{"compound": "cubic In2O3", "system": "complex of a Zn-for-In substitution and a Mg-for-In substitution, ground-state configuration in each charge state", "method": "HSE06", "remark": "not checked against measurements", "hydrostatic strain-induced shift in formation energy for charge state q = 0 at ΔV/V = -1.5% [meV]": -120, "hydrostatic strain-induced shift in formation energy for charge state q = 0 at ΔV/V = +1.5% [meV]": 105, "ΔEf at -2% biaxial strain in the (001) plane, lowest-energy defect orientation, q = 0 [meV]": -343, "ΔEf at +2% biaxial strain in the (001) plane, lowest-energy defect orientation, q = 0 [meV]": 40, "change in defect formation energy at -1% strain under uniaxial stress along [110] for charge state 0, most favorable orientation [meV]": -86, "change in defect formation energy at +1% strain under uniaxial stress along [110] for charge state 0, most favorable orientation [meV]": 3}
{"compound": "α-quartz SiO2", "space_group": "P3_221, trigonal", "system": "complex of a Ga-for-Si substitution and a Ga-for-Si substitution, ground-state configuration in each charge state", "method": "HSE06", "remark": "the supercell may bias an open shell's anisotropy; not checked against measurements", "ΔE^f (q = -1, EF = Ev, hydrostatic, ΔV/V0 = -1.5%) [meV]": 58, "ΔE^f (q = -1, EF = Ev, hydrostatic, ΔV/V0 = +1.5%) [meV]": -56, "ΔE_form (-2% biaxial strain, (001) plane, q = -1, EF at VBM) [meV]": 166, "ΔE_form (+2% biaxial strain, (001) plane, q = -1, EF at VBM) [meV]": -183, "ΔE_form (-1% strain, uniaxial stress ∥ [100], q = -1, EF at VBM, most stable orientation) [meV]": 28, "ΔE_form (+1% strain, uniaxial stress ∥ [100], q = -1, EF at VBM, most stable orientation) [meV]": -71}
{"compound": "diamond cubic Si", "space_group": "Fd-3m, cubic", "system": "complex of the C interstitial and a substitutional S impurity, ground-state configuration in each charge state", "method": "HSE06", "ΔE^f (q = +1, EF = Ev, hydrostatic, ΔV/V0 = -1.5%) [meV]": 56, "ΔE^f (q = +1, EF = Ev, hydrostatic, ΔV/V0 = +1.5%) [meV]": -56, "change in defect formation energy at -2% biaxial strain in the (001) plane, most favorable orientation, charge state +1, Fermi level at the VBM [meV]": -192, "change in defect formation energy at +2% biaxial strain in the (001) plane, most favorable orientation, charge state +1, Fermi level at the VBM [meV]": -114, "ΔE_form (-1% strain, uniaxial stress ∥ [110], q = +1, EF at VBM, most stable orientation) [meV]": -15, "ΔE_form (+1% strain, uniaxial stress ∥ [110], q = +1, EF at VBM, most stable orientation) [meV]": -38}
{"compound": "magnesium oxide MgO", "space_group": "Fm-3m, cubic", "system": "complex of a Li-for-Mg substitution and a Ga-for-Mg substitution, ground-state configuration in each charge state", "method": "HSE06", "remark": "not checked against measurements", "hydrostatic strain-induced shift in formation energy for charge state q = 0 at ΔV/V = -1.5% [meV]": -33, "hydrostatic strain-induced shift in formation energy for charge state q = 0 at ΔV/V = +1.5% [meV]": 30, "ΔEf at -2% biaxial strain in the (001) plane, lowest-energy defect orientation, q = 0 [meV]": -91, "ΔEf at +2% biaxial strain in the (001) plane, lowest-energy defect orientation, q = 0 [meV]": 31, "change in defect formation energy at -1% strain under uniaxial stress along [110] for charge state 0, most favorable orientation [meV]": -22, "change in defect formation energy at +1% strain under uniaxial stress along [110] for charge state 0, most favorable orientation [meV]": 10}
{"compound": "ordered Hf0.5Zr0.5O2", "space_group": "Pc, monoclinic", "system": "complex of an Y-for-Hf substitution and an Al-for-Zr substitution, atomically ordered alloy, global-minimum geometry for each charge state q", "method": "HSE06", "remark": "not checked against measurements", "hydrostatic strain-induced shift in formation energy for charge state q = 0 at ΔV/V = -1.5% [meV]": 126, "hydrostatic strain-induced shift in formation energy for charge state q = 0 at ΔV/V = +1.5% [meV]": -133, "strain-induced shift in formation energy under -2% in-plane biaxial strain on (001), charge state q = 0 [meV]": 112, "strain-induced shift in formation energy under +2% in-plane biaxial strain on (001), charge state q = 0 [meV]": -214, "formation energy relative to the unstrained crystal at -1% strain under [100] uniaxial stress, defect charge 0 [meV]": -12, "formation energy relative to the unstrained crystal at +1% strain under [100] uniaxial stress, defect charge 0 [meV]": 0}
{"compound": "4H-SiC", "system": "complex of a vanadium-for-Si substitution and a Be-for-Si substitution, ground-state configuration in each charge state", "method": "HSE06", "remark": "not checked against measurements", "ΔE^f (q = -1, EF = Ev, hydrostatic, ΔV/V0 = -1.5%) [meV]": 14, "ΔE^f (q = -1, EF = Ev, hydrostatic, ΔV/V0 = +1.5%) [meV]": -20, "ΔE_form (-2% biaxial strain, (001) plane, q = -1, EF at VBM) [meV]": 8, "ΔE_form (+2% biaxial strain, (001) plane, q = -1, EF at VBM) [meV]": -263, "ΔE_form (-1% strain, uniaxial stress ∥ [100], q = -1, EF at VBM, most stable orientation) [meV]": -57, "ΔE_form (+1% strain, uniaxial stress ∥ [100], q = -1, EF at VBM, most stable orientation) [meV]": -88}
{"compound": "wurtzite GaN", "space_group": "P6_3mc, hexagonal", "system": "complex of a Zn-for-Ga substitution and a Zn-for-Ga substitution, ground-state configuration in each charge state", "method": "HSE06", "remark": "not checked against measurements", "ΔE^f (q = -1, EF = Ev, hydrostatic, ΔV/V0 = -1.5%) [meV]": 71, "ΔE^f (q = -1, EF = Ev, hydrostatic, ΔV/V0 = +1.5%) [meV]": -74, "ΔE_form (-2% biaxial strain, (001) plane, q = -1, EF at VBM) [meV]": -16, "ΔE_form (+2% biaxial strain, (001) plane, q = -1, EF at VBM) [meV]": -191, "ΔE_form (-1% strain, uniaxial stress ∥ [100], q = -1, EF at VBM, most stable orientation) [meV]": -80, "ΔE_form (+1% strain, uniaxial stress ∥ [100], q = -1, EF at VBM, most stable orientation) [meV]": -64}
{"compound": "monoclinic HfO2", "space_group": "P2_1/c, monoclinic", "system": "complex of a Ta-for-Hf substitution and a S-for-O substitution, ground-state configuration in each charge state", "method": "HSE06", "remark": "not checked against measurements", "ΔE^f (q = +1, EF = Ev, hydrostatic, ΔV/V0 = -1.5%) [meV]": 3, "ΔE^f (q = +1, EF = Ev, hydrostatic, ΔV/V0 = +1.5%) [meV]": -45, "ΔE_form (-2% biaxial strain, (001) plane, q = +1, EF at VBM) [meV]": 362, "ΔE_form (+2% biaxial strain, (001) plane, q = +1, EF at VBM) [meV]": -388, "change in defect formation energy at -1% strain under uniaxial stress along [100], charge state +1, Fermi level at the VBM [meV]": -41, "change in defect formation energy at +1% strain under uniaxial stress along [100], charge state +1, Fermi level at the VBM [meV]": 30}
{"compound": "wurtzite AlN", "system": "complex of a Mg-for-Al substitution and a C-for-N substitution, ground-state configuration in each charge state", "method": "HSE06", "remark": "the spin is unsure; not checked against measurements", "hydrostatic strain-induced shift in formation energy for charge state q = 0 at ΔV/V = -1.5% [meV]": 173, "hydrostatic strain-induced shift in formation energy for charge state q = 0 at ΔV/V = +1.5% [meV]": -172, "strain-induced shift in formation energy under -2% in-plane biaxial strain on (001), charge state q = 0 [meV]": 460, "strain-induced shift in formation energy under +2% in-plane biaxial strain on (001), charge state q = 0 [meV]": -483, "change in defect formation energy at -1% strain under uniaxial stress along [100] for charge state 0, most favorable orientation [meV]": 35, "change in defect formation energy at +1% strain under uniaxial stress along [100] for charge state 0, most favorable orientation [meV]": -122}
{"compound": "rutile GeO2", "system": "Rh-for-Ge substitution, ground-state configuration in each charge state", "method": "HSE06", "remark": "the supercell may bias an open shell's anisotropy; not checked against measurements", "ΔE^f (q = +1, EF = Ev, hydrostatic, ΔV/V0 = -1.5%) [meV]": 78, "ΔE^f (q = +1, EF = Ev, hydrostatic, ΔV/V0 = +1.5%) [meV]": -76, "ΔE_form (-2% biaxial strain, (001) plane, q = +1, EF at VBM) [meV]": 64, "ΔE_form (+2% biaxial strain, (001) plane, q = +1, EF at VBM) [meV]": -68, "change in defect formation energy at -1% strain under uniaxial stress along [100], charge state +1, Fermi level at the VBM [meV]": 1, "change in defect formation energy at +1% strain under uniaxial stress along [100], charge state +1, Fermi level at the VBM [meV]": -16}
{"compound": "α-CaF2", "system": "complex of a Na-for-Ca substitution and a La-for-Ca substitution, ground-state configuration in each charge state", "method": "HSE06", "remark": "the supercell may bias an open shell's anisotropy; not checked against measurements", "ΔE^f (q = +1, EF = Ev, hydrostatic, ΔV/V0 = -1.5%) [meV]": 99, "ΔE^f (q = +1, EF = Ev, hydrostatic, ΔV/V0 = +1.5%) [meV]": -100, "change in defect formation energy at -2% biaxial strain in the (001) plane, most favorable orientation, charge state +1, Fermi level at the VBM [meV]": 203, "change in defect formation energy at +2% biaxial strain in the (001) plane, most favorable orientation, charge state +1, Fermi level at the VBM [meV]": -175, "ΔE_form (-1% strain, uniaxial stress ∥ [110], q = +1, EF at VBM, most stable orientation) [meV]": 24, "ΔE_form (+1% strain, uniaxial stress ∥ [110], q = +1, EF at VBM, most stable orientation) [meV]": -22}
{"compound": "cubic Y2O3", "space_group": "Ia-3, cubic", "system": "complex of a vacancy on the O sublattice and a Ge-for-Y substitution, ground-state configuration in each charge state", "method": "HSE06", "remark": "not checked against measurements", "ΔE^f (q = -1, EF = Ev, hydrostatic, ΔV/V0 = -1.5%) [meV]": 28, "ΔE^f (q = -1, EF = Ev, hydrostatic, ΔV/V0 = +1.5%) [meV]": -42, "change in defect formation energy at -2% biaxial strain in the (001) plane, most favorable orientation, charge state -1, Fermi level at the VBM [meV]": -47, "change in defect formation energy at +2% biaxial strain in the (001) plane, most favorable orientation, charge state -1, Fermi level at the VBM [meV]": -166, "ΔE_form (-1% strain, uniaxial stress ∥ [110], q = -1, EF at VBM, most stable orientation) [meV]": -56, "ΔE_form (+1% strain, uniaxial stress ∥ [110], q = -1, EF at VBM, most stable orientation) [meV]": -70}